Q: What does PBEsol on HSE06 geometries give for Zr at the Hf position next to Si at the Hf position (ZrHf–SiHf) in hafnium(IV) oxide (HfO2) in #29 (charge +1, spin 1/2, about C1 symmetry, nucleus: Hf with 7 O at 2.10 to 2.24 Å, 3.62 Å from the atom with the most spin) (remark: the electron may be partly the host's own)?
A: The net spin on the atom (in its Voronoi cell) is -0.001 electrons.

Q: What does DD-PBE0 on HSE06 geometries give for vanadium at the Si position next to P at the C position in 4H-carborundum in #186 (4H polytype, charge +1, spin 1/2, on the quasi-cubic site of C and the quasi-cubic site of Si, about Cs symmetry, nucleus: Si with 4 C at 1.86 to 1.93 Å, 2.69 Å from the atom with the most spin, mean of 2 alike)?
A: The net spin on the atom (in its Voronoi cell) is 0.014 electrons.

Task: estimate the DD-PBE0 on HSE06 geometries result for Si on In's site next to interstitial H in zinc-blende InP in F-43m (charge +1, spin 1/2, about C3v symmetry, nucleus: Si with 1 H at 1.75 Å and 3 P at 2.27 Å, part of the defect, 3.33 Å from the atom with the most spin) (remark: this charge is never the stable one).
Answer: net spin on the atom (in its Voronoi cell) 0.236 electrons

Task: estimate the PBEsol on HSE06 geometries result for interstitial Co (Co(i)) in zinc-blende gallium monoarsenide (charge +1, spin 1, about Td symmetry, nucleus: Ga with 4 As at 2.45 to 2.47 Å, 4.71 Å from the atom with the most spin, mean of 12 alike).
Answer: net spin on the atom (in its Voronoi cell) 0.008 electrons

Q: What does DD-PBE0 on HSE06 geometries give for interstitial vanadium in zinc-blende Si0.5Ge0.5 in #216 (an ordered alloy, charge +2, spin 3/2, about Td symmetry, nucleus: Si with 4 Ge at 2.40 Å, 6.07 Å from the atom with the most spin, mean of 12 alike)?
A: The net spin on the atom (in its Voronoi cell) is 0.005 electrons.

Q: What does DD-PBE0 on HSE06 geometries give for Tc at the Zr position (TcZr) in m-zirconium(IV) oxide (charge -1, spin 1, about C1 symmetry, nucleus: Zr with 7 O at 2.05 to 2.27 Å, 3.18 Å from the atom with the most spin)?
A: The net spin on the atom (in its Voronoi cell) is 0.002 electrons.

Task: estimate the DFT-HSE06 result for interstitial H next to Mg at the Hf position (H(i)–Mg(Hf)) in ordered Hf0.5Zr0.5O2 in #7 (polar orthorhombic phase, Hf and Zr in alternate (001) planes, charge 0, spin 1/2, about C1 symmetry, nucleus: Hf with 7 O at 2.02 to 2.27 Å, 2.27 Å from the atom with the most spin) (remark: this charge is never the stable one).
Answer: net spin on the atom (in its Voronoi cell) -0.011 electrons, net p spin on the atom (in its PAW sphere) -0.001 electrons and net d spin on the atom (in its PAW sphere) -0.011 electrons

Task: estimate the PBEsol on HSE06 geometries result for Zn on Sn's site next to interstitial H in rutile SnO2 in P42/mnm (charge 0, spin 1/2, about C1 symmetry, nucleus: Sn with 6 O at 1.99 to 2.16 Å, 2.16 Å from the atom with the most spin).
Answer: net spin on the atom (in its Voronoi cell) -0.006 electrons

Task: estimate the DFT-HSE06 result for interstitial vanadium next to a substitutional Au dopant in diamond cubic elemental silicon (charge +2, spin 1, about C2v symmetry, nucleus: Au with 4 Si at 2.42 to 2.48 Å and 1 V at 2.75 Å, part of the defect, 2.75 Å from the atom with the most spin).
Answer: net spin on the atom (in its Voronoi cell) -0.114 electrons, net p spin on the atom (in its PAW sphere) -0.060 electrons and net d spin on the atom (in its PAW sphere) -0.020 electrons

Q: What does r2SCAN on HSE06 geometries give for a Mg-vacancy complex (VC–MgC) in cubic diamond (carbon) (charge -2, spin 1, about D3d symmetry, nucleus: C with 4 C at 1.53 to 1.55 Å, 2.43 Å from the atom with the most spin, mean of 6 alike)?
A: The net spin on the atom (in its Voronoi cell) is 0.016 electrons.

Task: estimate the DD-PBE0 on HSE06 geometries result for Hf on Si's site next to Hf on Si's site in alpha-quartz SiO2 in P3221 (charge +1, spin 1/2, about C1 symmetry, nucleus: Si with 4 O at 1.60 to 1.61 Å, 3.29 Å from the atom with the most spin).
Answer: net spin on the atom (in its Voronoi cell) 0.000 electrons

Q: What does PBEsol on HSE06 geometries give for the Ga vacancy next to S at the P position (VGa–SP) in zinc-blende gallium monophosphide (charge 0, spin 1, about C3v symmetry, nucleus: P with 4 Ga at 2.36 to 2.37 Å, 3.91 Å from the atom with the most spin, mean of 3 alike)?
A: The net spin on the atom (in its Voronoi cell) is 0.034 electrons.

Q: What does PBEsol on HSE06 geometries give for Mg on Si's site next to Si on N's site in beta-Si3N4 in P63/m (charge 0, spin 1/2, on the N site with 3 Si at a mean 1.73 Å, about Cs symmetry, nucleus: Si with 3 N at 1.74 to 1.77 Å and 1 Mg at 2.45 Å, 3.11 Å from the atom with the most spin)?
A: The net spin on the atom (in its Voronoi cell) is 0.246 electrons.

Task: estimate the PBEsol on HSE06 geometries result for Si at the B position next to C at the N position (SiB–CN) in hexagonal boron nitride (at the measured lattice, charge +1, spin 1/2, about Cs symmetry, nucleus: Si with 3 N at 1.67 to 1.94 Å and 1 C at 1.74 Å, part of the defect, 1.74 Å from the atom with the most spin).
Answer: net spin on the atom (in its Voronoi cell) 0.024 electrons

Task: estimate the DD-PBE0 on HSE06 geometries result for Co on Ti's site in anatase TiO2 in I41/amd (charge +1, spin 1, about Cs symmetry, nucleus: Co with 6 O at 1.77 to 1.94 Å, part of the defect and with the most spin) (remark: a lower, rearranged state exists).
Answer: net spin on the atom (in its Voronoi cell) 0.931 electrons

Task: estimate the DD-PBE0 on HSE06 geometries result for Os at the Ga position (OsGa) in hexagonal gallium mononitride (charge +3, spin 1, about C3v symmetry, nucleus: Os with 4 N at 1.86 to 1.88 Å, part of the defect and with the most spin).
Answer: net spin on the atom (in its Voronoi cell) 1.080 electrons